Simulation summary

| crystal | symmetry | functional | interband ε2 (0.5 eV) | interband ε2 (0.75 eV) | interband ε2 (1 eV) | interband ε2 (1.25 eV) | interband ε2 (1.5 eV) | interband ε2 (2 eV) |
|---|---|---|---|---|---|---|---|---|
| Fe2NiGa | I4/mmm, No. 139 | r2SCAN meta-GGA | 44 | 26 | 32 | 27 | 21 | 17 |